[BEEF-vdW] YFe4Sn6 (I-42m, #121), (0 0 1) surface plane, 4.7 Å film: net spin moment = 0.99 μB per atom
[SOGGA] Zr6CN2 (P-31m, #162): calculated E_gap = 0.00 eV
[OFR2] MgCu2SiS4 (Pmn2_1, #31), copper-site tantalum (Ta_Cu), 1 in 8: total magnetic moment per cell = 2 μ_B, largest local spin magnetic moment μ_spin = 0.895 μ_B
[HSE06] Rh7Ga (Fm-3m, #225), gallium-site aluminum (Al_Ga), 1 in 4: DOS within ~0.4 eV of E_F = 0.637 states/eV per atom